Calculated properties

- Pd2GdO4 (I4_1/a): r²SCAN particle elongation (Gibbs–Wulff construction) 1.26, particle flatness (Wulff model) 1, dominant facet family's share of the equilibrium crystal shape (ECS) area 33 %, average surface energy γ_avg of the Wulff particle 1.53 J m⁻², formation energy of a 5-nanometer particle -1.616 eV per atom, ECS sphericity 0.95
- Pb3CoMn2 (Cmmm): r²SCAN net magnetization 1.55 μB/atom